crystal & symmetry & case & method & remark & result \\
\hline
InSbS₃ & Pmn2₁ & constrained to the BiSbS₃ lattice & HSE06+D3(BJ) & doubtful: a control may not isolate what it is meant to, or may not be quite as described & calculated minimum vertical band gap 1.376 eV \\
ScZrGa₄ & F4̄3m & - & MACE-MPA-0 (machine-learned potential) & - & speed of sound (longitudinal, polycrystalline) 5.796 km/s; transverse sound velocity v_t of the polycrystalline aggregate 3.221 km/s; elastic Debye temperature θ_D 412.4 K \\
MgAs₂ & Pna2₁ & - & r2SCAN+D3(BJ)-ATM & - & hole conductivity effective mass (directional harmonic mean) 0.876 mₑ \\
CuAsSe & P3̄m1 & - & PET-MAD-S 1.6 (machine-learned potential) & without LO-TO splitting & highest phonon wavenumber at q = 0 (without LO–TO splitting) 248 cm-1 \\
LiTiCu4 & F-43m & on the lattice of LiZrCu4 & HSE & - & lowest q = 0 optical phonon frequency ν_opt (minus sign if imaginary) 72.67 cm-1 \\
WMn₂Pt & P4/mmm & - & LDA & - & near-Fermi-level density of states (DOS, window half-width ≈ 0.2 eV) 0.952 states/eV per atom; average Fermi velocity 3.371 10⁵ m/s; spin polarization near E_F -10.73 %; maximum spin magnetic moment on a single atom 0.792 μ_B \\
Ga₃AsSb₂ & P6₃mc & - & r²SCAN & - & formation energy -0.26 eV atom⁻¹ \\
CdNiC₂O₆ & R3̄ & biaxially strained by -2% in the (0001) plane & GGA-PBEsol & - & lowest q = 0 optical phonon frequency ν_opt (minus sign if imaginary) 134.2 cm-1 \\